| compound | space group | system | functional | remark | defect formation energy [eV] |
|---|---|---|---|---|---|
| PdIn2 | I4/mcm | neutral Pd interstitial, 24-atom cell, In-rich | r2SCAN+SOC | doubtful: it includes the strain energy of another functional's geometry | 1.59 |
| Ti3NbGe8 | C222 | neutral V_Ge defect (next to 5 Ge, 1 Nb and 4 Ti), supercell size: 24 atoms, reference: pure elements | vdW-DF3-opt1 | doubtful: it includes the strain energy of another functional's geometry | 1.73 |
| gadolinium fluorosulfide | P4/nmm | neutral V_Gd defect, supercell size: 24 atoms, reference: pure elements | DFT (PBEsol) | - | 9.38 |
| Mg4Zn3 | R-3 | neutral B_i defect, supercell of 28 atoms, under zinc-rich conditions | DFT (PBEsol) | doubtful | 1.63 |
| Pb2CdSeTe2 | P3m1 | neutral Te vacancy (next to 3 Cd and 3 Pb), 24-atom cell, from the pure elements | SOGGA | - | 1.75 |
| Cu6SnO8 | Fm-3m | neutral Cu vacancy, 30-atom cell, from the pure elements | PBEsol+D3(BJ) | doubtful: it includes the strain energy of another functional's geometry | 1.57 |
| sodium lanthanum titanate | R3 | neutral V_Ti defect (site 2 of 2), supercell size: 40 atoms, reference: pure elements | PET-OMat-S (machine-learned potential) | - | 14.39 |
| Cu2ZnSiSe3Te | Cm | neutral Zn_Si defect, supercell size: 32 atoms, reference: pure elements | DFT (PBEsol) | - | -0.03 |
| CdHg2Zn3Te6 | Cm | neutral Cd-on-Hg antisite (site 2 of 2), 36-atom cell, from the pure elements | r2SCAN+SOC | doubtful: it includes the strain energy of another functional's geometry | -0.66 |
| HfZrN2O | I4mm | neutral N vacancy, 25-atom cell, from the pure elements | rev-vdW-DF2 | doubtful: it includes the strain energy of another functional's geometry | 4.17 |
| NaLiH2S2 | C2 | neutral S vacancy, 24-atom cell, from the pure elements | MACE-MPA-0 (machine-learned potential) | - | 2.42 |
| Ge3Sb2Se3Te3 | P1 | neutral Ge vacancy (site 2 of 3), 33-atom cell, from the pure elements | MACE-MPA-0 (machine-learned potential) | doubtful: it includes the strain energy of another functional's geometry | 0.82 |
| YAgS2 | P3m1 | neutral Y_Ag defect, supercell size: 36 atoms, reference: pure elements | DFT (r2SCAN) | - | -1.08 |
| polonium monosulfide | P1 | neutral O_i defect, supercell of 24 atoms, under sulfur-rich conditions | optPBE-vdW | doubtful: it includes the strain energy of another functional's geometry | -0.82 |
| Mg2HgZn2S5 | Cm | neutral V_Mg defect (site 1 of 2), supercell size: 30 atoms, reference: pure elements | DFT (PBEsol) | - | 5.36 |
| MnFeGa2 | P4/mmm | neutral Ga_Mn defect, supercell size: 32 atoms, reference: pure elements | SOGGA | doubtful: it includes the strain energy of another functional's geometry | 0.57 |
| double perovskite LiLa2SbO6 | - | neutral V_La defect, supercell size: 40 atoms, reference: pure elements | GAM | doubtful: it includes the strain energy of another functional's geometry | 11.72 |
| VRu2Zn | Fm-3m | neutral Vac_Ru defect, supercell size: 32 atoms, reference: pure elements | r2SCAN+D3(BJ)-ATM | - | 1.98 |
| Mg3Y4Ir | P4/mmm | neutral Y vacancy (14-fold site), 32-atom cell, from the pure elements | hybrid DFT (HSE06) | doubtful: it includes the strain energy of another functional's geometry | 1.74 |
| La3CrAlS7 | P63 | neutral S vacancy (site 2 of 3), 24-atom cell, from the pure elements | r2SCAN+rVV10 | - | 3.89 |
| GeSi13 | P1 | neutral V_Si defect (site 3 of 7), supercell of 42 atoms, under germanium-rich conditions | r2SCAN+SOC | - | 3.87 |
| Ca2Rh3AlSi4 | P-4m2 | neutral Ca_i defect, supercell size: 30 atoms, reference: pure elements | DFT (r2SCAN) | - | 3.02 |
| CaLa2Zn | P4/mmm | neutral V_La defect, supercell size: 32 atoms, reference: pure elements | DFT (PBEsol) | - | 1.49 |
| In3Ga3As4Sb2 | Pmm2 | neutral Sb_Ga defect (site 1 of 3), supercell size: 24 atoms, reference: pure elements | N12 | doubtful: it includes the strain energy of another functional's geometry | 1.58 |